Calculated properties

## monoclinic BiAt (space group C2/m), P replacing Bi (5-fold site), on 1 of 12 sublattice sites
MS0 results
remark: doubtful: it includes the strain energy of another functional's geometry
substitution energy: 1.4 eV

## Pb2Sn6Se7S (space group Cm)
rev-vdW-DF2 results
energy of formation: -0.5 eV/atom

## BaPd6Ge4 (space group P-6m2), neutral Ge vacancy (9-fold site), 33-atom cell, from the pure elements
r2SCAN+SOC results
remark: doubtful: it includes the strain energy of another functional's geometry
defect formation energy: 1.8 eV

## trigonal Ba2Sr7 (10-11) surface (space group P-3m1), film thickness 10.5 Å
MACE-MPA-0 (machine-learned potential) results
surface energy: 0.3 J/m2

## tetragonal Fe3PtNi3 (space group I4mm), Pd replacing Ni (next to 8 Fe and 4 Ni), on 1 of 15 sublattice sites
DFT-PBEsol results
density of states within about 0.4 eV of the Fermi level: 1.141 states/eV per atom
spin polarisation near the Fermi level: -37.19 %
net spin moment of the cell: 49.14 μB
largest spin moment on one atom: 2.738 μB

## MnFeCoNi (space group P3m1), (11-20) surface, 4.9 Å film
DFT-PBEsol results
remark: doubtful: the cells may differ in a second way, such as a distortion that only some of them made, so their differences needn't come from the stated change
surface energy: 3.1 J/m2

## orthorhombic AgCNS (space group Pnnm), Se replacing Ag, on 1 of 8 sublattice sites
DFT-PBEsol results
remark: doubtful: the result may have an error that comes from the set-up or the analysis
largest spin moment on one atom: 0.143 μB

## trigonal BeZn2Te3 (11-20) surface (space group P3m1), film thickness 8.4 Å
DFT-HSE06 results
ionization energy: 5.8 eV

## Ni3Ge4 (space group C2/m)
DFT-r2SCAN results
volume: 14 Å³/atom

## hexagonal MgYAl (10-10) surface (space group P63/mmc), film thickness 13.1 Å
DFT-HSE06 results
density of states within about 0.2 eV of the Fermi level: 0.663 states/eV per atom

## tetragonal ZrTi2In5 (space group I4/mmm), neutral Zr on the In site (next to 6 In, 4 Ti and 2 Zr), pure-element reservoirs, 32-atom supercell
BEEF-vdW results
remark: doubtful: it includes the strain energy of another functional's geometry
defect formation energy: 0.3 eV

## monoclinic IrCo2Cu2Al5 (space group C2/m)
SevenNet-0 (machine-learned potential) results
energy of formation: -0.5 eV/atom